DFT results

[LDA] AlB₂ (aluminum diboride) (space group P6/mmm), (11-20) surface, 7.5 Å film: work function = 5.06 eV